Calculated properties

With DFT-PBEsol, we obtain for the band of the O-H stretch of weakly hydrogen-bonded OH bonded to Hf and Si (one mode per cell) at the reacting site after the step O-HfI3* + H2S → O-HfI2(SH)* + HI (earlier: HfI4 binds at O-H and loses I as HI) on α-cristobalite SiO<sub>2</sub>(101) surface with 4.9 single silanol groups per nm² (slab model with a cell area of 1.6 nm²) (remark: the product may have lower forms) an average length of the bonds undergoing the stretching vibration of 0.995 angstrom.
Calculations on the band of the symmetric Ru-C stretch of CH3 bonded to three Ru (one mode per cell) at the reacting site before the step Me* + H* → CH4 (earlier: CH4 dissociates at a bond to H) on pristine Ru(0001) (slab model with a cell area of 1.0 nm²) with rev-vdW-DF2 yield an average length of the bonds undergoing the stretching vibration of 2.286 angstrom.